Calculated properties

compound & symmetry & system & functional & remark & result \\
\hline
trigonal Sr$_3$Al$_2$WO$_9$ & P$\bar{3}$m1 & mobile electrons & HSE06+SOC & - & Seebeck coefficient α for a doping density of 1e+18/cm³ at 600 K -715 uV/K; Seebeck coefficient α for a doping density of 1e+19/cm³ at 600 K -518 uV/K; Seebeck coefficient α for a doping density of 1e+20/cm³ at 600 K -330 uV/K; Seebeck coefficient α for a doping density of 1e+21/cm³ at 600 K -178 uV/K \\
tugtupite (Na$_4$BeAlSi$_4$O$_{12}$Cl) & - & mobile electrons & r²SCAN+SOC & - & Seebeck coefficient α for a doping density of 1e+18/cm³ at 600 K -497 uV/K; Seebeck coefficient α for a doping density of 1e+19/cm³ at 600 K -301 uV/K; Seebeck coefficient α for a doping density of 1e+20/cm³ at 600 K -126 uV/K \\
alpha-quartz-type GaAsO$_4$ & P3$_1$21 & mobile electrons & HSE06+SOC & - & Seebeck coefficient α for a doping density of 1e+18/cm³ at 600 K -474 uV/K; Seebeck coefficient α for a doping density of 1e+19/cm³ at 600 K -279 uV/K; Seebeck coefficient α for a doping density of 1e+20/cm³ at 600 K -112 uV/K \\
orthorhombic Mg$_2$PdO$_4$ & Cmmm & mobile electrons & r²SCAN+SOC & - & Seebeck coefficient α for a doping density of 1e+18/cm³ at 600 K -721 uV/K; Seebeck coefficient α for a doping density of 1e+19/cm³ at 600 K -523 uV/K; Seebeck coefficient α for a doping density of 1e+20/cm³ at 600 K -327 uV/K; Seebeck coefficient α for a doping density of 1e+21/cm³ at 600 K -148 uV/K \\
monoclinic AgMnO$_4$ & P2$_1$/c & mobile electrons & r²SCAN+SOC & The undoped crystal's own electrons and holes change the coefficient by 10 μV/K or more up to 10¹⁸ per cm³ at 600 K and up to 10²⁰ at 900 K, and the second set's often at heavier doping and lower temperature too. Those values, of which some even have their sign reversed, hang on the gap, and on giving electrons and holes the same relaxation time. r2SCAN usually makes a gap too narrow. HSE06 gives these bands a gap of 1.41 eV & Seebeck coefficient α for a doping density of 1e+18/cm³ at 600 K -320 uV/K; Seebeck coefficient α for a doping density of 1e+19/cm³ at 600 K -550 uV/K; Seebeck coefficient α for a doping density of 1e+20/cm³ at 600 K -362 uV/K; Seebeck coefficient α for a doping density of 1e+21/cm³ at 600 K -170 uV/K \\
GeSb4S7 & P21/m & electrons & r²SCAN+SOC & - & Seebeck coefficient α for a doping density of 1e+18/cm³ at 600 K -536 uV/K; Seebeck coefficient α for a doping density of 1e+19/cm³ at 600 K -339 uV/K; Seebeck coefficient α for a doping density of 1e+20/cm³ at 600 K -154 uV/K; Seebeck coefficient α for a doping density of 1e+21/cm³ at 600 K -50 uV/K \\
tetragonal BaSrCu$_2$Se$_2$F$_2$ & P4mm & mobile electrons & r²SCAN+SOC & - & Seebeck coefficient α for a doping density of 1e+18/cm³ at 600 K -494 uV/K; Seebeck coefficient α for a doping density of 1e+19/cm³ at 600 K -304 uV/K; Seebeck coefficient α for a doping density of 1e+20/cm³ at 600 K -151 uV/K; Seebeck coefficient α for a doping density of 1e+21/cm³ at 600 K -41 uV/K \\
Ca2MgAs2 & Cmc21 & holes & HSE06+SOC & - & Seebeck coefficient α for a doping density of 1e+18/cm³ at 600 K 586 uV/K; Seebeck coefficient α for a doping density of 1e+19/cm³ at 600 K 390 uV/K; Seebeck coefficient α for a doping density of 1e+20/cm³ at 600 K 208 uV/K; Seebeck coefficient α for a doping density of 1e+21/cm³ at 600 K 84 uV/K \\